Simulation summary

Within CCSD(T)//ωB97X-D3(BJ), the dissociative attachment process e + SiH2FI → H + SiHFI⁻ in the gas phase (remark: not checked against measurements) is found to have a thermochemical threshold E_th(0 K) of 1.52 eV.
Within harmonic transition-state theory on r²SCAN+rVV10//rev-vdW-DF2, the reaction C6H6* → cyclo[CCHCHCHCHCH]* + H* on Cu(111) (remark: the same calculation in rev-vdW-DF2 missed its lab check on barriers) is found to have a base-10 logarithm of the forward reaction rate constant in s⁻¹ at 200 °C of -2.6, a base-10 logarithm of the forward reaction rate constant in s⁻¹ at 300 °C of 0.0, a base-10 logarithm of the forward reaction rate constant in s⁻¹ at 400 °C of 1.9, a 300 °C reverse rate constant per site at unit coverages, log10(k/s⁻¹) of 5.8 and a common logarithm of the reaction probability per molecule striking the surface from the gas at 300 °C of -8.2.
the reaction BBB* → B2* + B* on Al-terminated Al3Ti(110) was studied in rev-vdW-DF2 (remark: this method missed its lab check; the surface itself rearranges; the saddle has no imaginary mode on a rigid slab), where its transition-state energy relative to the adsorbed reactant equals 1.29 eV.
Within harmonic transition-state theory on RPBE//rev-vdW-DF2, the dissociation of adsorbed W(OH)Cl4 into adsorbed WCl4 and OH on the Si-terminated (112) surface of tetragonal WSi2 (remark: the surface itself rearranges; a reactant or product has no intact minimum) is found to have a base-10 logarithm of the forward reaction rate constant in s⁻¹ at 200 °C of 11.3, a base-10 logarithm of the forward reaction rate constant in s⁻¹ at 300 °C of 11.7 and a base-10 logarithm of the forward reaction rate constant in s⁻¹ at 400 °C of 12.0.
A Li atom occupying a Zn lattice site neighboring a N atom occupying an O lattice site in monoclinic IGZO (InGaZnO4) (P2/m, #10) (no cation disorder, lowest-energy defect geometry at each charge) was studied in DD-r²SCAN (remark: not checked against measurements), where its relaxation volume in charge state -1 with the Fermi level at the valence band maximum equals -0.8 Å3 and its relaxation volume (charge state -1, electron reservoir at the CBM) equals -4.5 Å3.
Within DFT-r2SCAN, a missing N atom in gallium nitride (GaN) (in the q = +1 charge state) (remark: the vacancy's electrons may be shared out unevenly) is found to have a 3-atom average of the Ga net atomic charge (Bader) at 1.9 Å from the defect center of 1.25 e, a Bader partial charge q on one gallium atom lying 2.0 Å from the defect center of 1.31 e and a 12-atom average of the N net atomic charge (Bader) at 3.2 Å from the defect center of -1.60 e.
a threefold-coordinated Ga atom with one dangling bond and three N neighbours, near the interface between SiO2 and the polar faces of Al0.25Ga0.75N (0.6 Å into the Al0.25Ga0.75N from interface 1, the metal face, (0001), of Al0.25Ga0.75N against SiO2, total charge 0, reaction: Ga• + HF → Ga-F + H) was studied in DFT-HSE06 (remark: one path at one site in one model; the released atom ends up bonded, not free; an end point may not be fully relaxed; more than one step, with one saddle converged; not checked against measurements), where its E_TS − E(DB⁰) − E(HF, gas) equals -0.43 eV.
Within DFT-r2SCAN, an H atom (neighbours Zn at 1.61 Å (which has 3 O), Zn at 1.73 Å (3 O); nearest O at 2.55 and 2.75 Å) at interstitial H (charge -1; as H on metal; nearest metals Zn at 1.6 Å, Zn at 1.7 Å, In at 2.6 Å, Ga at 2.9 Å and Zn at 3.2 Å) in non-crystalline In–Ga–Zn oxide with [In]:[Ga]:[Zn] = 2:1:1 (remark: such values missed their lab check, which had only other elements; a learned potential made the glass; usually not the lowest form at this charge; includes a lasting rearrangement of the glass) is found to have a C_Q(²H) of 0.058 MHz and a quadrupole asymmetry parameter η of 0.66.